DFT results

With r2SCAN+rVV10, we obtain for Zr2Te3 (P21/m) a solar absorptance of an opaque sample of 58 %, a visible light transmittance of a 10 nm film of 42 %, a width of the hyperbolic frequency range of 0.00 eV and a ⟨ε_2^inter⟩ (800–2500 nm) of 24.

Calculations on Sc3Se3S (I4_132) with r2SCAN yield an average Bader volume of Sc of 10.8 Å^3, an average Bader volume of Se of 31.9 Å^3 and an average Bader volume of S of 26.2 Å^3.

Calculations on Co2Ti2Zr (Cmc2_1) with r2SCAN yield a formation energy of -0.1 eV atom⁻¹.

With r2SCAN, we obtain for FeP4 (P2_1/c) an electron effective mass m* of 0.93 m_e.